DFT results

Task: estimate the B2GP-PLYP-D3(BJ)//ωB97X-D3(BJ) result for the gas-phase dissociative electron attachment e⁻ + GeMeBr3 → GeMeBr2⁻ + Br (remark: not checked against measurements).
Answer: 0 K thermochemical limit for the reaction 0.42 eV

Q: What does HSE06 give for Rh_Si in β-trisilicon tetranitride [P6_3/m] (charge-state-specific ground-state geometry) (remark: the supercell may bias an open shell's anisotropy; a doubtful electronic state; not checked against measurements)?
A: The defect level E(0/-1) − E_v, hydrostatic strain with ΔV/V₀ = -1.5% is 2.215 eV, the defect level E(0/-1) − E_v, hydrostatic strain with ΔV/V₀ = +1.5% is 2.080 eV, the Fermi level above E_V at which the stable charge state changes between 0 and -1, with +2% biaxial strain in the (001) plane is 2.072 eV, the CTL (0/-1) from the valence band edge at -1% strain, [100] uniaxial loading, most favourable orientation is 2.150 eV and the CTL (0/-1) from the valence band edge at +1% strain, [100] uniaxial loading, most favourable orientation is 2.137 eV.

Q: What does r2SCAN + T-matrix and Boltzmann transport give for Rh_Ga in gallium mononitride (GaN) (direction-averaged, q = +2, n_def = 1e20 cm⁻³, carrier-phonon scattering not included) (remark: this method missed its lab check on dopants that give free carriers; the defect's scattering is probably a little low)?
A: The κ_L (300 K, defect IFC perturbation only) is 154 W/(m K).

Q: What does HISS give for W_Si in zinc-blende SiGe (ordered alloy, total magnetic moment 2 μB for q = 0 and 1 μB for q = -1) (remark: the same atoms are lower as another defect; the spin is unsure)?
A: The ΔQ in the one-dimensional configuration coordinate diagram (0/-1) is 0.80 amu^½ Å and the maximum displacement of any atom between the q = 0 and q = -1 geometries is 0.03 angstrom.